Calculated properties

In experiments on Mg3As2 (cubic, Ia-3), the band gap is 2.6 eV.
Task: estimate the HSE06 with spin-orbit coupling result for β-Mg3As2.
Answer: calculated band gap Eg 1.50 eV

Q: What does G₀W₀@r2SCAN give for BaGeB2O6 [I4/m]?
A: The bandgap calculated with G0W0 is 7.25 eV.